Simulation summary

At the r2SCAN level, As4SnS8 in F-43m (at p = 4.5 GPa) shows a mean atomic volume of 22 Å^3/atom.
At the PBEsol level, ordered Cd0.25Hg0.75S in Pc shows a mean atomic volume of 25 Å^3/atom.
According to r2SCAN, Ni4Ru3Al in Pmmm has a DOS within ~0.2 eV of E_F of 1.115 states/eV per atom.
At the r2SCAN level, Ag2Au2Sn in P3m1 (remark: doubtful) shows a DOS within ~0.2 eV of E_F of 0.335 states/eV per atom.
At the mBEEF level, Sr5BiPO2 in Cm (lattice parameters set to Ba5BiPO2 values) shows a calculated band gap of 1.2 eV.
According to HSE06, Ba2Zn4Si3GeO14 in Pm has a calculated minimum direct band gap of 5.198 eV.
According to PET-OMat-S (machine-learned potential), In3Ga4N3As4 in R3m has a Voigt–Reuss–Hill shear modulus of 21.46 GPa, a Hill-averaged Young's modulus of 58.38 GPa, an elastic modulus C11 of 88.58 GPa, an elastic modulus C12 of 58.74 GPa, an elastic modulus C13 of 47.94 GPa and an elastic modulus C33 of 150.2 GPa.
According to HSE06+D3, TlInCl6 in C2 ((001) biaxial strain, ε = -3.6%) (remark: doubtful) has a hole effective mass (harmonic mean over directions) of 3.127 mₑ.
According to PBEsol, LiCa2AgCl6 in R3 (at p = 1.5 GPa) (remark: doubtful) has a hole effective mass (harmonic mean over directions) of 3.388 mₑ.
According to vdW-DF-C09, WNb3S7Te in Pm has a DOS within ~0.4 eV of E_F of 0.607 states/eV per atom.
According to PBEsol, Ta3W3Ti2 in Immm (at p = 8 GPa) has a calculated band gap of 0.0 eV.
At the MACE-MPA-0 (machine-learned potential) level, Hg3Zn4Te7 in R3m (-1.5% biaxial strain in the (0001) plane) shows a mean atomic volume of 32 Å^3/atom.
At the r2SCAN level, Hf4GaGeC2 in P-6m2 shows a density ρ of 11.46 g cm⁻³, a mean nearest-neighbour distance of 2.421 Å, an a of 3.284 Å, a c-axis lattice parameter of 13.66 Å and an average distance from the Hf site to its 3 nearest neighbors of 2.267 Å.
According to r2SCAN, CaMn2C2 in Fddd (spins alternating (010) planes) has a DOS within ~0.2 eV of E_F of 0.589 states/eV per atom and a largest atomic spin magnetic moment of 1.913 μ_B.
At the SCAN+rVV10 level, TaMo3S8 in Imm2 (at p = 3 GPa) shows a mean atomic volume of 17 Å^3/atom.
At the rev-vdW-DF2 level, Zr2Hf2C3N in R-3m shows a mean atomic volume of 12 Å^3/atom.